rev-vdW-DF2 run on SrIrSn2 (space group Cmcm, No. 63) finished: formation energy from the elements = -0.57 eV per atom
DFT-HSE06 run on Cu2SiO3 (space group P2_12_12_1, No. 19) finished: formation energy from the elements = -1.67 eV per atom
r²SCAN+rVV10 run on ScHf2Ge4VSe12 (space group P312, No. 149) finished: formation energy from the elements = -0.86 eV per atom
r²SCAN+rVV10 run on W18MoS35 (space group P3m1, No. 156) finished: formation energy from the elements = -0.82 eV per atom
DFT-r2SCAN run on BiBO3 (space group P2_1/c, No. 14) finished: formation energy from the elements = -1.94 eV per atom
r²SCAN+rVV10 run on CsRbAuTl2In4 (space group I4mm) finished: formation energy from the elements = -0.23 eV per atom
DFT-r2SCAN run on Sc2HfNi4Ge2Si2 (space group Immm) finished: formation energy from the elements = -0.83 eV per atom
DFT-r2SCAN run on Ni2GeTe (space group R3m, No. 160) finished: formation energy from the elements = -0.22 eV per atom
DFT-r2SCAN run on Ti2AlGe3 (space group Amm2, No. 38) finished: formation energy from the elements = -0.47 eV per atom
DFT-r2SCAN run on Ba4Sm2Cu5SbO14 (space group P4/mbm, No. 127) finished: formation energy from the elements = -2.19 eV per atom
DFT-r2SCAN run on Y32RhBi15Sb16 (space group Pm-3m, No. 221) finished: formation energy from the elements = -1.23 eV per atom
DFT-r2SCAN run on Na4Cu6Mg2As4SeS12 (space group I-42m) finished: formation energy from the elements = -0.63 eV per atom